ScTaSbP (P-6m2), +2.4% uniaxial strain along [0001] by DFT (PBEsol) → mean lateral strain ε_lat -0.944 %
Bi3 In5 (I4/mcm), -2% strain applied along the [110] axis by DFT (LDA) → mean lateral strain ε_lat 0.831 %